First-principles data

We ran r2SCAN+D3(BJ) on Ca3Y3As2PS3 (Cm) and found that its ΔHf is -2.14 eV per atom.
When CaFeNiSi2 (F222) is calculated with r2SCAN, the ΔHf is -0.48 eV per atom.